Calculated properties

Calculations on trigonal LaSi₂SrZn₂(10-11) (#164) (top layer La, then Zn and, on the other side, top layer Zn, then Si) with DFT (r2SCAN) yield an averaged surface energy E_surf of 1.15 J/m2 and a directionally averaged mean tensile surface stress f of 0.5 N/m.

Calculations on rhombohedral As₃Sn₄ (#166) with r2SCAN+rVV10 yield a D(E_F) with spin-orbit interaction of 0.26 per eV per atom.

Calculations on the V_Sb defect in cubic FeNbSb (#216) with r2SCAN with HSE06 band edges yield a zero-phonon line for hole capture in charge state -1 of 0.71 eV, a reorganization energy for hole capture by the q = -1 defect of 0.15 eV, an avg. phonon energy (h⁺ capture at q = -1) of 16 meV, a lower bound on the Huang–Rhys factor S for hole capture in charge state -1 of 9.3, a classical barrier ΔE_b for non-radiative hole capture in the -1 charge state of 0.51 eV and a PL band maximum ħω_max for radiative capture of a VBM hole in charge state -1 of 0.55 eV.

With hybrid DFT (HSE06), we obtain for the (001) surface of W(PO4)F (C2/c) (ending in PF over O, from the bulk band edges) an electron affinity (EA) of 4.1 eV.